Computed values

Q: What does DFT-HSE06 give for a Ge vacancy with added 3 H near the interface of pseudomorphic Si0.5Ge0.5 on Si(001) (in the Si0.5Ge0.5, 3.5 Å away from interface 1) (remark: one site in one model; not checked against measurements)?
A: The binding energy of 3 H relative to free atoms (positive = bound), in charge state -1 before and after is 8.22 eV, the E_bind (positive = bound) referenced to 3 H atoms in vacuum, EF = (E_VBM + E_CBM)/2 of Si0.5Ge0.5 is 8.22 eV and the dissociation energy into 3 free H atoms, Fermi level at the CBM of Si0.5Ge0.5 is 7.90 eV.